Simulation summary

Compound  Symmetry  System  Theory  Remark  net magnetic moment μ [μB per atom]  experiment
Ru2Co2Ni  P2/m  -2% biaxial strain in the (001) plane  r2SCAN  -  0.9  -
BaIr  R-3m  at 8 GPa  vdW-DF  doubtful  0.0  -
Tl2VF6  Fm-3m  uniaxial strain ∥ [111]: -0.8%  PBEsol+SOC  -  0.1  -
CaMnSn  P4/nmm  -  M06-SX  -  0.0  -
cubic LaFeO3  Pm-3m  -  HSEsol  -  1.0  LaFeO3 (orthorhombic perovskite, Pnma): saturation moment per atom = 0.0088 μB (single crystal, in a saturating field, weak ferromagnetic moment of canted antiferromagnet)
CaRhCoP2  I-4m2  -  HSE06  doubtful: the cell's symmetry or starting geometry may have kept it from a lower structure  0.3  -
Cu3Co4Ge2  P-3m1  -  MS0  -  0.5  -
BaOsAsO6  P312  -  LDA (VWN)  not the ground state  0.2  -
ilmenite-type MnNiO3  -  -  MGGAC  -  0.2  saturation moment per atom = 0.088 μB (298 K, room temperature, not ground state)
Heusler MnCo2Ti  Fm-3m  -  r2SCAN  doubtful  1.3  -
CoGa2Se4  I-42m  +1.5% (001) biaxial strain  LDA  -  0.0  -
RuNi5Sn2  I4/mmm  -  MS0  -  0.3  -
CaCoMnGe2  I-4m2  -  PBEsol  -  0.5  -
KRuO3  P2_1/m  -  PBEsol+SOC  -  0.2  -
Sr4ZnCuO6  C2/m  -  r2SCAN  -  0.1  -
MnIr2  Cmmm  -  vdW-DF-C09  -  0.8  -